We ran DFT-PBEsol on a sheet of NbSnPtSe5S and found that its average nearest-neighbor distance ⟨dNN⟩ is 2.523 angstrom, its out-of-plane distance between the outermost atoms is 3.346 angstrom, its length of lattice vector a is 3.613 angstrom, its cell length b is 18.39 angstrom, its mean bond length at the S site for 3-fold coordination is 2.444 angstrom and its mean bond length at the Se site for 3-fold coordination is 2.622 angstrom.
When the (100) Ga3PAs2 surface (Imm2) (5.9 Å thick film) is calculated with DFT-PBEsol, the average nearest-neighbor distance ⟨dNN⟩ is 2.379 angstrom, the slab thickness d between the centres of the outermost atoms is 4.476 angstrom and the separation of the closest pair of atoms is 2.324 angstrom.
We ran DFT-PBE on the (010) Ta3CN2 surface (Amm2) (4.6 Å thick film) and found that its average nearest-neighbor distance ⟨dNN⟩ is 2.028 angstrom, its slab thickness d between the centres of the outermost atoms is 3.512 angstrom and its separation of the closest pair of atoms is 2.005 angstrom.
When the (001) dicesium telluride surface (Pnma) (11.4 Å thick film) is calculated with DFT-PBEsol, the average nearest-neighbor distance ⟨dNN⟩ is 3.656 angstrom, the slab thickness d between the centres of the outermost atoms is 9.461 angstrom and the separation of the closest pair of atoms is 3.600 angstrom.
When a sheet of ScVAs2Br2 (Pm) (2 layers) is calculated with PBE+D3(BJ), the average nearest-neighbor distance ⟨dNN⟩ is 2.506 angstrom, the out-of-plane distance between the outermost atoms is 9.503 angstrom and the mean interlayer d-spacing is 6.147 angstrom.
When the (100) Mo3B2 surface (P4/mbm) (6.0 Å thick film) is calculated with DFT-PBE, the average nearest-neighbor distance ⟨dNN⟩ is 2.098 angstrom, the slab thickness d between the centres of the outermost atoms is 4.720 angstrom and the separation of the closest pair of atoms is 1.780 angstrom.
When the (001) B20 RuGe surface (4.8 Å thick film) is calculated with DFT-PBEsol, the average nearest-neighbor distance ⟨dNN⟩ is 2.392 angstrom, the slab thickness d between the centres of the outermost atoms is 3.061 angstrom and the separation of the closest pair of atoms is 2.389 angstrom.
When the (001) rock-salt caesium iodide surface (7.6 Å thick film) is calculated with DFT-PBEsol, the average nearest-neighbor distance ⟨dNN⟩ is 3.758 angstrom, the slab thickness d between the centres of the outermost atoms is 3.799 angstrom and the separation of the closest pair of atoms is 3.758 angstrom.
We ran PBE+D3(BJ) on a sheet of BeSiCTe (R3m) (1 layer) and found that its average nearest-neighbor distance ⟨dNN⟩ is 2.020 angstrom, its out-of-plane distance between the outermost atoms is 3.447 angstrom and its length of lattice vector a is 3.465 angstrom.
When the (001) surface of Li (Fm-3m) (12.9 Å film) is calculated with DFT-PBEsol, the average nearest-neighbor distance ⟨dNN⟩ is 3.044 angstrom, the slab thickness d between the centres of the outermost atoms is 10.84 angstrom and the separation of the closest pair of atoms is 3.041 angstrom.
We ran PBE+D3(BJ) on a sheet of nickel monotelluride (R-3m) (N = 3 layers) and found that its average nearest-neighbor distance ⟨dNN⟩ is 2.480 angstrom, its out-of-plane distance between the outermost atoms is 16.70 angstrom and its mean interlayer d-spacing is 6.493 angstrom.
We ran DFT-PBEsol on the (111) CoAl3 surface (Pm-3m) (13.0 Å thick film) and found that its average nearest-neighbor distance ⟨dNN⟩ is 2.566 angstrom, its slab thickness d between the centres of the outermost atoms is 11.11 angstrom and its separation of the closest pair of atoms is 2.497 angstrom.